Ir in Fm-3m, decohesion at a (111) layer of bismuth atoms substituting for iridium, 3.91 Bi atoms/nm² (1 per 4 primitive surface cells), charge-neutral supercell, cleaved between atomic layers 2.22 Å apart by PBEsol on rescaled r²SCAN geometries (remark: the same calculation in r2SCAN missed its lab check) => change in relaxed work of separation per Bi atom (bulk-to-surface segregation energy, negative if embrittling) -3.52 eV, relative shift of the relaxed separation work from the pure-crystal value -41.7 %